Simulation summary

1. LiCrP₂O₇ (C2), temperature: 300: Boltzmann equation in the hybrid HSE06 (remark: without scattering by spins) orientationally averaged κph at T = 300 K from the BTE with HSE06 force constants 4.22 W/m-K, lowest directional lattice thermal conductivity at 300 K from the Boltzmann transport equation with HSE06 2.98 W/m-K, max/min LTC anisotropy at 300 K (DFT-HSE06 + BTE) 1.86
2. MgFeGaO₄ (Imma), temperature: 300: Boltzmann equation in the hybrid HSE06 (remark: without scattering by spins) orientationally averaged κph at T = 300 K from the BTE with HSE06 force constants 19.60 W/m-K, lowest directional lattice thermal conductivity at 300 K from the Boltzmann transport equation with HSE06 19.36 W/m-K, max/min LTC anisotropy at 300 K (DFT-HSE06 + BTE) 1.03
3. Cd₃Te₂S (Cmc2₁), temperature: 300: Boltzmann equation in the hybrid HSE06 orientationally averaged κph at T = 300 K from the BTE with HSE06 force constants 4.28 W/m-K, lowest directional lattice thermal conductivity at 300 K from the Boltzmann transport equation with HSE06 4.03 W/m-K, max/min LTC anisotropy at 300 K (DFT-HSE06 + BTE) 1.16, phonon ⟨Γ/ω⟩ at 300 K (HSE06, BTE) 1.59 %, relative coherence contribution to the lattice thermal conductivity at 300 K (BTE, HSE06) 1.90 %
4. Ag2CuGeO4 (C2/m), temperature: 300: Boltzmann equation in the hybrid HSE06 (remark: without scattering by spins) orientationally averaged κph at T = 300 K from the BTE with HSE06 force constants 16.28 W/m-K, lowest directional lattice thermal conductivity at 300 K from the Boltzmann transport equation with HSE06 7.43 W/m-K, max/min LTC anisotropy at 300 K (DFT-HSE06 + BTE) 3.01
5. In₂GeSe (I-42d), temperature: 300: Boltzmann equation in the hybrid HSE06 orientationally averaged κph at T = 300 K from the BTE with HSE06 force constants 5.76 W/m-K, lowest directional lattice thermal conductivity at 300 K from the Boltzmann transport equation with HSE06 5.55 W/m-K, max/min LTC anisotropy at 300 K (DFT-HSE06 + BTE) 1.06, phonon ⟨Γ/ω⟩ at 300 K (HSE06, BTE) 1.50 %, relative coherence contribution to the lattice thermal conductivity at 300 K (BTE, HSE06) 2.00 %
6. CuHg₂InS₄ (I-4), temperature: 300: Boltzmann equation in the hybrid HSE06 orientationally averaged κph at T = 300 K from the BTE with HSE06 force constants 1.69 W/m-K, lowest directional lattice thermal conductivity at 300 K from the Boltzmann transport equation with HSE06 1.64 W/m-K, max/min LTC anisotropy at 300 K (DFT-HSE06 + BTE) 1.05, mean phonon Γ/ω (HSE06, 300 K) 3.7 %, relative coherence contribution to the lattice thermal conductivity at 300 K (HSE06) 6.53 %
7. Cu₃PSe₄ (I-42m), temperature: 300: Boltzmann equation in the hybrid HSE06 orientationally averaged κph at T = 300 K from the BTE with HSE06 force constants 2.40 W/m-K, lowest directional lattice thermal conductivity at 300 K from the Boltzmann transport equation with HSE06 2.33 W/m-K, max/min LTC anisotropy at 300 K (DFT-HSE06 + BTE) 1.09, phonon ⟨Γ/ω⟩ at 300 K (HSE06, BTE) 4.89 %, relative coherence contribution to the lattice thermal conductivity at 300 K (BTE, HSE06) 5.71 %
8. Ag2SnTe2Se (Cmc21), temperature: 300: Boltzmann equation in the hybrid HSE06 orientationally averaged κph at T = 300 K from the BTE with HSE06 force constants 0.78 W/m-K, lowest directional lattice thermal conductivity at 300 K from the Boltzmann transport equation with HSE06 0.74 W/m-K, max/min LTC anisotropy at 300 K (DFT-HSE06 + BTE) 1.13, phonon ⟨Γ/ω⟩ at 300 K (HSE06, BTE) 7.17 %, relative coherence contribution to the lattice thermal conductivity at 300 K (BTE, HSE06) 10.77 %
9. Ag₂CuSbS₄ (I-4), temperature: 300: Boltzmann equation in the hybrid HSE06 orientationally averaged κph at T = 300 K from the BTE with HSE06 force constants 0.86 W/m-K, lowest directional lattice thermal conductivity at 300 K from the Boltzmann transport equation with HSE06 0.81 W/m-K, max/min LTC anisotropy at 300 K (DFT-HSE06 + BTE) 1.10, phonon ⟨Γ/ω⟩ at 300 K (HSE06, BTE) 5.40 %, relative coherence contribution to the lattice thermal conductivity at 300 K (BTE, HSE06) 14.00 %
10. AlSiCN (Pmn21), temperature: 300, grain: 20: Boltzmann equation in the hybrid HSE06 orientationally averaged κph at T = 300 K from the BTE with HSE06 force constants 264.04 W/m-K, lowest directional lattice thermal conductivity at 300 K from the Boltzmann transport equation with HSE06 241.73 W/m-K, max/min LTC anisotropy at 300 K (DFT-HSE06 + BTE) 1.26, phonon ⟨Γ/ω⟩ at 300 K (HSE06, BTE) 0.18 %, relative coherence contribution to the lattice thermal conductivity at 300 K (BTE, HSE06) 0.04 %, directionally averaged HSE06 κL at 300 K with 20 nm grains 28.0 W/m-K
11. ordered Cd₀.₈Zn₀.₂O (Cmc2₁), temperature: 300: Boltzmann equation in the hybrid HSE06 orientationally averaged κph at T = 300 K from the BTE with HSE06 force constants 8.16 W/m-K, lowest directional lattice thermal conductivity at 300 K from the Boltzmann transport equation with HSE06 5.52 W/m-K, max/min LTC anisotropy at 300 K (DFT-HSE06 + BTE) 2.03, phonon ⟨Γ/ω⟩ at 300 K (HSE06, BTE) 1.16 %
12. chalcopyrite ZnSiAs₂, temperature: 300: Boltzmann equation in the hybrid HSE06 orientationally averaged κph at T = 300 K from the BTE with HSE06 force constants 21.04 W/m-K, lowest directional lattice thermal conductivity at 300 K from the Boltzmann transport equation with HSE06 20.76 W/m-K, max/min LTC anisotropy at 300 K (DFT-HSE06 + BTE) 1.02, phonon ⟨Γ/ω⟩ at 300 K (HSE06, BTE) 0.48 %, relative coherence contribution to the lattice thermal conductivity at 300 K (BTE, HSE06) 0.75 % [measured: thermal conductivity = 0.14 W/(cm K) (300 K)]
13. ZnBe₃Te₄ (P-43m), temperature: 300: Boltzmann equation in the hybrid HSE06 orientationally averaged κph at T = 300 K from the BTE with HSE06 force constants 25.66 W/m-K, lowest directional lattice thermal conductivity at 300 K from the Boltzmann transport equation with HSE06 25.66 W/m-K, max/min LTC anisotropy at 300 K (DFT-HSE06 + BTE) 1.00, phonon ⟨Γ/ω⟩ at 300 K (HSE06, BTE) 0.41 %
14. InGeSe (R-3m), temperature: 300: Boltzmann equation in the hybrid HSE06+D3 orientationally averaged κph at T = 300 K from the BTE with HSE06 force constants 12.08 W/m-K, lowest directional lattice thermal conductivity at 300 K from the Boltzmann transport equation with HSE06 2.76 W/m-K, max/min LTC anisotropy at 300 K (DFT-HSE06 + BTE) 6.07, phonon ⟨Γ/ω⟩ at 300 K (HSE06, BTE) 0.55 %, relative coherence contribution to the lattice thermal conductivity at 300 K (BTE, HSE06) 0.34 %
15. Mg₂NiNb₂O₈ (C2/c), temperature: 300: Boltzmann equation in the hybrid HSE06 (remark: without scattering by spins) orientationally averaged κph at T = 300 K from the BTE with HSE06 force constants 5.33 W/m-K, lowest directional lattice thermal conductivity at 300 K from the Boltzmann transport equation with HSE06 4.53 W/m-K, max/min LTC anisotropy at 300 K (DFT-HSE06 + BTE) 1.44
16. Ca2RuH6 (Fm-3m), temperature: 300: Boltzmann equation in the hybrid HSE06 orientationally averaged κph at T = 300 K from the BTE with HSE06 force constants 17.03 W/m-K, lowest directional lattice thermal conductivity at 300 K from the Boltzmann transport equation with HSE06 17.03 W/m-K, max/min LTC anisotropy at 300 K (DFT-HSE06 + BTE) 1.00, phonon ⟨Γ/ω⟩ at 300 K (HSE06, BTE) 1.49 %, relative coherence contribution to the lattice thermal conductivity at 300 K (BTE, HSE06) 1.08 %